Computed values

formula; space group; case; method; remark; result
cubic rhodium metal; Fm-3m; self-supporting film (orientation (100), thickness 1.71 nm), 9-layer slab at 300 K, current in the [011] direction; PBEsol + non-self-consistent spin-orbit coupling on rescaled r²SCAN geometries; not checked against measurements; "width-normalised Sharvin conductance GSh/W 36.4 G₀/nm; area-normalized ballistic conductance 1.66 ×10¹⁵ S/m²; specific ballistic conductance (G/A) divided by its bulk value 0.726; electrical conductivity normalized to the bulk value for the same constant relaxation time 0.554"
amorphous InGaZnO4 (cooled at 3 K/ps); -; "Zn atom (bonded to 4 O; 3.16 Å from the defect) at interstitial H (charge -1; as a hydroxyl; nearest metals Ga at 2.6 Å, Ga at 2.6 Å, Zn at 3.1 Å, Zn at 3.1 Å and Zn at 3.2 Å)"; r²SCAN; "such values missed their lab check; a learned potential made the glass; metals trap two of the electrons, and in HSE06 such forms are almost never as stable as charge +1; includes a lasting rearrangement of the glass"; "C_Q (e²qQ/h) of ⁶⁷Zn -19.8 MHz; η (EFG) 0.80"